Simulation summary

NbWSSe3 (space group P3m1), Ta substituting for W, 1 in 4
functional: PBE+D3(BJ)
energy of substitution: -0.67 eV

HfNbC2 (space group P3m1), phosphorus on the carbon site, substituted fraction x = 1/18
functional: GGA-PBE
energy of substitution: 0.51 eV

4H-Ge (space group P63/mmc), Al substituting for Ge (site 2 of 2), 1 in 32
functional: MACE-MPA-0 (machine-learned potential)
energy of substitution: 0.17 eV

Al3NO3 (space group R-3m), C substituting for N, 1 in 4
functional: LDA
remark: doubtful: it includes the strain energy of another functional's geometry
energy of substitution: 6.12 eV

InAl2P2As (space group P3m1), selenium on the phosphorus site (next to 1 Al and 3 In), substituted fraction x = 1/8
functional: MACE-MPA-0 (machine-learned potential)
energy of substitution: -0.14 eV

Ga2MoO6 (space group P42/mnm), silicon on the gallium site, substituted fraction x = 1/8
functional: GGA-PBE
energy of substitution: -2.31 eV

Ga4NPAs2 (space group I-4), oxygen on the nitrogen site, substituted fraction x = 1/4
functional: SevenNet-l3i5+D3(BJ) (machine-learned potential)
energy of substitution: -1.80 eV

BiSb3SeTe5 (space group R3m), chlorine on the selenium site, substituted fraction x = 1/4
functional: r2SCAN+D3(BJ)
energy of substitution: -0.20 eV

tungsten phosphide (WP) (space group P-6m2), oxygen on the phosphorus site, substituted fraction x = 1/18
functional: GGA-PBEsol
energy of substitution: 0.48 eV

cubic barium stannate, lanthanum on the barium site, substituted fraction x = 1/8
functional: PET-OMat-S+D3(BJ) (machine-learned potential)
energy of substitution: -1.43 eV

TiSnS3Se (space group P3m1), antimony on the tin site, substituted fraction x = 1/4
functional: PBE+rVV10L
remark: doubtful: it includes the strain energy of another functional's geometry
energy of substitution: 0.82 eV

beta-tin nitride, oxygen on the nitrogen site (site 2 of 2), substituted fraction x = 1/16
functional: RPBE
remark: doubtful: it includes the strain energy of another functional's geometry
energy of substitution: -2.40 eV

dihafnium sulfide (Hf2S) (space group Cmcm), chlorine on the sulfur site, -0.75% biaxial strain in the (11-20) plane, 1/8 doping
functional: PET-OMat-S (machine-learned potential)
energy of substitution: 1.54 eV

CGeSi6 (space group P3m1), indium on the germanium site, substituted fraction x = 1/4
functional: SevenNet-l3i5 (machine-learned potential)
energy of substitution: 1.29 eV

MgCd4Se3Te2 (space group Cm), gallium on the cadmium site (site 4 of 4), substituted fraction x = 1/12
functional: PET-MAD-S 1.6+D3(BJ) (machine-learned potential)
energy of substitution: 0.66 eV

Be3P2 (space group Ia-3), Mg substituting for Be, 1 in 24
functional: r²SCAN
energy of substitution: -0.16 eV

Bi4Sb2Te9 (space group P-1), tin on the antimony site, substituted fraction x = 1/4
functional: GGA-PBE
remark: doubtful: it includes the strain energy of another functional's geometry
energy of substitution: -0.06 eV

zirconium titanate (ZrTiO4) (space group I-4m2), bismuth on the titanium site, -1% biaxial strain in the (001) plane, 1/5 doping
functional: PET-OMat-S+D3(BJ) (machine-learned potential)
energy of substitution: 6.94 eV

molybdenum sulfide selenide (MoSeS) (space group P-3m1), antimony on the sulfur site (site 1 of 2), substituted fraction x = 1/12
functional: LDA
energy of substitution: 2.52 eV

TiNbCo4 (space group F-43m), nickel on the cobalt site, substituted fraction x = 1/16
functional: GGA-PBE
energy of substitution: -0.04 eV

SnGeSi3 (space group Cm), Bi substituting for Sn (next to 4 Si), 1 in 6
functional: GGA-PBEsol
energy of substitution: 1.09 eV

K2O6BrCl (space group R3m), iodine on the chlorine site, substituted fraction x = 1/4
functional: PET-OMat-S (machine-learned potential)
remark: doubtful: it relaxed to a cell whose proportions differ from the given one's by over 8%
energy of substitution: -1.04 eV

Sb2SSeTe (space group R3m), bromine on the sulfur site, -1.5% biaxial strain in the (0001) plane, 1/7 doping
functional: LDA
energy of substitution: 0.33 eV

hafnium ditelluride (HfTe2) (space group P-3m1), chlorine on the tellurium site, substituted fraction x = 1/18
functional: optB88-vdW
remark: doubtful: it includes the strain energy of another functional's geometry
energy of substitution: -1.28 eV

SiGe (space group Cm), boron on the silicon site (site 2 of 6), substituted fraction x = 1/18
functional: LDA
energy of substitution: 0.65 eV

tetragonal zirconia, titanium on the zirconium site, substituted fraction x = 1/8
functional: WC
remark: doubtful: it includes the strain energy of another functional's geometry
energy of substitution: 1.23 eV

KCaCO3F (space group P-6m2), rubidium on the potassium site, substituted fraction x = 1/4
functional: MACE-MPA-0 (machine-learned potential)
energy of substitution: 0.19 eV

4H-barium ruthenate (space group P63/mmc), antimony on the ruthenium site, substituted fraction x = 1/8
functional: optB88-vdW
remark: doubtful: it includes the strain energy of another functional's geometry
energy of substitution: 0.71 eV

WSSe (space group P-3m1), As substituting for Se, 1 in 8
functional: MS2
remark: doubtful: it includes the strain energy of another functional's geometry
energy of substitution: 1.58 eV

hexagonal lanthanum oxide, barium on the lanthanum site, substituted fraction x = 1/12
functional: GGA-PBE
energy of substitution: 4.25 eV

indium(I) bromide (InBr) (space group Cmcm), tellurium on the bromine site, substituted fraction x = 1/12
functional: GGA-PBE
energy of substitution: 1.66 eV

InAlSb2 (space group P3m1), phosphorus on the antimony site (site 3 of 6), substituted fraction x = 1/18
functional: GGA-PBE
remark: doubtful: it includes the strain energy of another functional's geometry
energy of substitution: -0.27 eV